With LAK ΔSCF on r²SCAN geometries, we obtain for a Ga atom (neighbours O at 1.82, 1.82, 1.85 and 1.90 Å; nearest metal Zn at 3.25 Å; 3.27 Å from the defect) at interstitial H (charge +1; as a hydroxyl; nearest metals Ga at 2.5 Å, Ga at 2.7 Å, In at 2.8 Å, Ga at 3.3 Å and Ga at 3.9 Å) in a-InGaZnO₄ at a low density of 4.75 g/cm³ (remark: not checked against measurements; a learned potential made the glass; includes a lasting rearrangement of the glass; without the cell's charged background, about 0.2 eV higher per unit of positive charge) a ΔBE(Ga 2p) relative to the Ga mean in the defect-free film of -0.34 eV.